Calculated properties

formula; symmetry; case; theory; remark; result; expt.
Pb2HfZrO6; R3m; -; revPBE; -; "calculated widest DOS gap near the Fermi level E_F 3.143 eV; calculated energy separation between the highest filled and lowest empty states 3.143 eV"; -
ordered Mg0.5Zn0.5Cl2; C2/m, no. 12; 2D sheet, 1-layer; HSE06@PBE; -; EA 2.9 eV; -
Si3Ge2C3; Cmm2, no. 35; P incorporated on the Si sublattice (PSi) (next to 3 C and 1 Si), with 16.7% phosphorus; DFT (PBE); -; calculated energy separation between the highest filled and lowest empty states 0.000 eV; -
C54-titanium disilicide; -; (010) surface plane, 4.1-Å-thick slab; DFT (PBEsol); -; "average distance from each atom to its closest neighbor 2.462 Å; separation of the film's two opposite outermost atomic planes 3.027 Å; minimum distance between any two atoms 2.439 Å"; -
In4GaAs2Bi3; I-4m2, no. 119; (100) surface plane, 4.6-Å-thick slab; DFT-LDA; -; ionization potential (IP) 4.5 eV; -
rubidium graphite (RbC8); P6/mmm, no. 191; -; PET-OMat-S (machine-learned potential); -; ΔE_f -0.2 eV/atom; RbC8 (Fddd): formation enthalpy -47.8 kJ/mol
CoFe; -; (110) slab, approximately 12 Å thick; DFT (r2SCAN); -; net spin moment 2.4 μ_B/atom; -
zirconia (ZrO2); -; (100) slab, approximately 8 Å thick; r2SCAN+rVV10; -; calculated energy band gap 4.0 eV; -
ordered AlP0.5As0.5; P3m1, no. 156; neutral As vacancy (VAs), 36-atom supercell at +1.2% (0001) epitaxial strain; PW91; doubtful: the moment doesn't fit the electron count, so bands are partly filled on this k-mesh; "calculated widest DOS gap near the Fermi level E_F 0.960 eV; calculated energy separation between the highest filled and lowest empty states 0.000 eV"; -
MgZr2O5; Cmcm, no. 63; (001) surface plane, 15.6-Å-thick slab; DFT (PBEsol); -; surface formation energy 1.6 J m⁻²; -
NiCuAl3; P3m1; Fe substituting for Ni (site 3 of 3), 1 in 9; DFT (PBE); -; N(E) within ~0.4 eV of E_F 0.228 states/eV per atom; -
ScVAlAs; Pmn2_1, no. 31; -; DFT (PBEsol); -; ΔE_f -0.5 eV/atom; -